r2SCAN+rVV10 predicts that a shorted metal-ferroelectric-metal structure of Pca2_1 ZrO2(001) with W(110) as top and bottom electrodes (8 cation planes thick, bcc W strained to fit the film, abrupt single-domain model, polarization counted from cubic fluorite, with 1/2 O added and 1/2 H added for each outermost cation at its top interface, polarized away from the top interface, at the interface that the polarization points away from) (remark: not checked against measurements) has a distance along the interface normal from the film's last cations to the 1st electrode layer of 3.09 Å, a corrugation of the electrode plane nearest the film of 0.23 Å, an areal charge density σ of the nearer electrode half from Bader analysis of 8.01 e/nm², a mean Bader charge q_Bader of the film's outermost H of -0.46 e, a mean Bader charge q_Bader of the film's outermost O of -1.22 e and a maximum height of the film's H atoms above its outermost cation plane of 2.08 Å.

binary-encounter-Bethe (BEB) theory on G0W0 levels//ωB97X-D3(BJ) predicts that gaseous SiMe3(OtBu) (name: (tert-butoxy)trimethylsilane) (remark: not checked against measurements) has an incident electron energy at maximum ionization cross section of 73 eV.

LAK ΔSCF on r2SCAN geometries predicts that a Ti atom (bonded to 2 N at 2.11 Å, 3 O at 2.15 to 2.25 Å and 1 Ti at 2.89 Å; 2.0 Å from the defect's centre; in the electrode's outer plane that the polarization points towards) at an N vacancy (1.1 Å into the electrode from the electrode's outer plane that the polarization points towards) in a stack of orthorhombic Hf0.5Zr0.5O2 between TiN(111) electrodes with 5.6 more O per nm² (remark: atoms' shifts narrowly missed their lab check; one small model of the interface; the oxide has a head-to-head domain wall) has a Ti 2p binding energy shift with respect to the same atom without the defect of -0.32 eV.

DD-RSH-CAM + a hydrogenic model with r2SCAN's band mass gives substitutional chlorine on the tellurium site (Cl(Te)) in BiSbTe3 [P2/m] (ordered-alloy host, Wyckoff position 1e, coordinated by 2 Sb and 4 Bi (mean bond length 3.23 Å)) (remark: an unsure finite-size correction; spin-orbit coupling matters here, and is left out; this method missed its lab check) a (+/0) charge transition level above the VBM of 0.47 eV and a (+/0) charge transition level below the CBM of 0.00 eV.